Calculated properties

Q: What does PET-MAD-S 1.6 (machine-learned potential) give for intermetallic WRh3 [Pm-3m]?
A: The lowest optical phonon at the zone centre (negative if imaginary) is 109.0 cm⁻¹.

Q: What does GFN1-xTB (tight binding) give for Ge3Si [P21/m]?
A: The lowest optical phonon at the zone centre (negative if imaginary) is 45.55 cm⁻¹.

Task: estimate the HSE06 result for RbPbCl3 (rubidium lead trichloride) [R-3c].
Answer: calculated smallest direct gap 3.351 eV and hole mass (harmonic mean over directions) 0.313 m_e

Q: What does r2SCAN+rVV10+SOC give for K2UO4 (potassium uranate) [I4/mmm] ((100) biaxial strain, ε = +3%)?
A: The energy relative to the unstrained cell is 14.60 meV/atom and the mean in-plane stress, positive in tension is 4.095 GPa.

Q: What does optPBE-vdW give for intermetallic Ba2MgCd4Al3 [P-4m2]?
A: The density of states within about 0.2 eV of the Fermi level is 0.613 states/eV per atom.

Q: What does r2SCAN give for CoB [I41/amd]?
A: The elastic constant C33 is 588.8 GPa, the elastic constant C44 is 175.8 GPa, the Poisson's ratio (Hill average) is 0.288, the longitudinal speed of sound in a polycrystal is 8.319 km/s, the transverse speed of sound in a polycrystal is 4.539 km/s and the elastic Debye temperature is 765.2 K.
When CoB (Pnma) is measured, the Debye temperature is 696 K (calorimetric, low-temperature specific heat).

Q: What does MACE-MPA-0 (machine-learned potential) give for Mo2CrRhN (molybdenum chromium rhodium nitride) [P4/mmm]?
A: The volume is 12.9 Å³ per atom.

Task: estimate the v2-sregTM result for ScPd6Sb (scandium palladium antimonide) [P4/mmm] (+2.4% biaxial strain parallel to (100), zero out-of-plane strain).
Answer: density of states within about 0.2 eV of the Fermi level 0.376 states/eV per atom

Task: estimate the r2SCAN+D3(BJ) result for 1T-Lu2CCl2 [P-3m1].
Answer: volume 20.2 Å³ per atom

Task: estimate the PET-OMat-S (machine-learned potential) result for intermetallic Nb8CuNi3Ga12 [R-3m] (remark: without LO-TO splitting).
Answer: top optical phonon 335 cm⁻¹

Q: What does HSE06+D3 give for Zr2Se3Te [C2/m] (+0.5% strain applied along the [010] axis)?
A: The calculated band gap is 0.47 eV.

Task: estimate the HSE06 result for Cd2Pb3O8 (cadmium lead oxide) [C2/m].
Answer: calculated band gap 1.43 eV